DFT results

Fe9Se2S6 (No. 139); SevenNet-l3i5 (machine-learned potential) (remark: doubtful: the cell and its end members may not have kept one structure); ΔH_mix relative to Fe9Se8 (Fm-3m) and Fe9S8 (Fm-3m) -5.567 meV per atom